Calculated properties

With MACE-MPA-0 (machine-learned potential), we obtain for ZrPtAg (space group No. 107) an enthalpy of formation of -0.64 eV atom⁻¹.

With DFT (PBEsol), we obtain for ordered InP0.8Sb0.2 (space group No. 119) (-1% (001) biaxial strain) an E(ε) − E(0) of 1.400 meV atom⁻¹ and an avg. in-plane stress (+ = tension) of -0.836 GPa.